r2SCAN predicts that Pd8GeSi7 (Pm) (at the lattice parameters of Ni8GeSi7) has a DOS within ~0.4 eV of EF of 0.194 states/eV per atom.
PBEsol predicts that VLi2Se2 (P-4m2) ((110)-layered antiferromagnetic order) has a DOS within ~0.4 eV of EF of 0.684 states/eV per atom, a maximum atom-resolved spin moment of 1.997 μ_B and a relative energy vs. FM start of 212.2 meV per V atom.